First-principles data

gaseous PtBr4⁻ (doublet, anion of: platinum tetrabromide) was studied in ωB97X-D3(BJ), where its shortest Pt-Br distance (center to ligand) equals 2.365 Å, its longest Pt-Br distance (center to ligand) equals 2.441 Å, its smallest Br-Pt-Br angle equals 90 degrees and its largest Br-Pt-Br angle equals 177 degrees.